Calculated properties

r²SCAN-D4//ωB97X-D3(BJ) gives the gas-phase dissociation Si(OH)2(OMe) → Si(OH)(OMe) + OH (remark: not checked against measurements) a bond dissociation energy at 0 K of 3.57 eV.